Calculated properties

the (010) o-MgB<sub>12</sub>C<sub>2</sub> surface was studied in DFT-r2SCAN (remark: may be polar), where its surface energy per unit area equals 2.7 J/m^2.

Within DFT-r2SCAN, Zr<sub>3</sub>O<sub>2</sub> (No. 167) is found to have a λ⟨ω²⟩ (r2SCAN, with any SOC correction) of 135 meV² and a r2SCAN logarithmically averaged phonon energy ħω_log, with the spin-orbit coupling correction if any of 19.8 meV.

SiTe (P213) was studied in HSE06 with spin-orbit coupling, where its minimum direct gap minus fundamental gap from HSE06 with spin-orbit coupling equals 0.11 eV and its decrease in the HSE06 bandgap on including SOC equals 0.03 eV.

InGaTe2 (R3m) (temperature: 600, bands: hse06, carriers: electrons, doping: 19) was studied in strained cells' stresses (r2SCAN+rVV10), where its longitudinal elastic modulus (AMSET input) equals 45 GPa.

Within DFT-HSE06, TiCa<sub>2</sub>S<sub>4</sub> (No. 55) (carriers: electrons) is found to have a minimum eigenvalue of the electron effective mass tensor at the HSE06 level of 0.37 m0, a largest principal electron effective mass (HSE06) of 14.61 m0, an assured conduction-band density of states effective mass at the HSE06 level of 1.94 m0, a HSE06 Fermi surface complexity factor for electrons of 2.9, an assured Fermi surface complexity factor for electrons from HSE06 of 2.9 and a minimum same-k energy spacing from the lowest conduction band to the next near the conduction band minimum in HSE06 of 0.00 eV.

SnZnN<sub>2</sub> (No. 156) was studied in DFT-HSE06, where its ΔH<sub>f</sub> equals 0.2 eV/atom.

Within DFT-r2SCAN, the (100) ThYB<sub>5</sub> surface (No. 14) is found to have an electron work function of 4.6 eV.

the (111) HfPd<sub>6</sub>O<sub>8</sub> surface (No. 225) was studied in DFT-r2SCAN (remark: may be polar), where its surface energy per unit area equals 1.2 J/m^2.

AlBe<sub>2</sub>F<sub>7</sub> (No. 148) was studied in DD-RSH-CAM, where its calculated E<sub>gap</sub> equals 16.0 eV.

Within r2SCAN+rVV10, the (110) surface of BiAuTe (C2/c) is found to have a surface energy per unit area of 0.4 J/m^2.

Within DFT-r2SCAN, CoFeYSi<sub>2</sub> (No. 119) is found to have a modulus of elasticity in shear of 104 GPa and a Young modulus of 243 GPa.

the (01-18) La<sub>2</sub>SrSi<sub>2</sub>S<sub>2</sub> surface (No. 166) was studied in DFT-PBEsol, where its electron work function equals 3.2 eV.

Within DFT-r2SCAN, Cu<sub>3</sub>Ge<sub>18</sub>O<sub>32</sub> (No. 8) is found to have a resistivity × mean free path (ρλ) of 87.9 10⁻¹⁶ Ω m², a resistivity–mean free path product along the most favorable axis of 56.1 10⁻¹⁶ Ω m² and a majority-minus-minority spin polarisation of the current of 0.00 %.

Within DFT-r2SCAN, ZnMg<sub>2</sub>S<sub>3</sub> (No. 44) is found to have an average volume per atom of 22 Å3/atom.

SnCd<sub>3</sub>Cu<sub>9</sub>As<sub>3</sub>S<sub>13</sub> (No. 146) was studied in DFT-r2SCAN, where its modulus of elasticity in shear equals 26 GPa and its Young modulus equals 68 GPa.

Al<sub>2</sub>Ga<sub>2</sub>OsRu (No. 123) was studied in DFT-r2SCAN, where its formation energy with respect to competing phases equals 34 meV/atom and its DOS at E<sub>F</sub> equals 0.08 per eV per atom.

Be<sub>2</sub>ZnN<sub>2</sub> (No. 139) was studied in r2SCANh (remark: without LO-TO splitting), where its highest Γ-point phonon frequency equals 918 1/cm.

Within DFT-r2SCAN, the (102) surface of Zn2HfTiN4 (Pc) is found to have a surface energy per unit area of 1.3 J/m^2.

The (010) surface of BeGeN2 (Pmc21) was studied in r2SCAN+rVV10, where its VBM depth below vacuum equals 6.5 eV.

Pb<sub>2</sub>Na<sub>2</sub>Te<sub>3</sub> (No. 166) was studied in r2SCAN+rVV10, where its mass density equals 6.09 g/cm3, its formation energy with respect to competing phases equals 43 meV/atom and its E<sub>coh</sub> equals 2.99 eV/atom.

Within r2SCAN+U, VNaO<sub>2</sub> (No. 166) (temperature: 300) is found to have a 4-phonon to total scattering rate ratio τ<sub>4ph</sub>⁻¹/τ<sub>tot</sub>⁻¹ for heat-carrying modes (phonon BTE, r2SCAN+U, 300 K) of 5.2 % and a phonon mean free path at 50% cumulative lattice thermal conductivity at 300 K (BTE, r2SCAN+U) of 14.8 nm.

Within r2SCANh, Cu<sub>3</sub>CaO<sub>4</sub> (No. 223) is found to have a calculated E<sub>gap</sub> of 1.6 eV.

GaGeSe (P-3m1) was studied in HSE06 with spin-orbit coupling, where its minimum direct gap minus fundamental gap from HSE06 with spin-orbit coupling equals 0.00 eV and its decrease in the HSE06 bandgap on including SOC equals 0.11 eV.

AgTe<sub>2</sub> (No. 164) was studied in optB86b-vdW, where its ΔH<sub>f</sub> equals 0.0 eV/atom.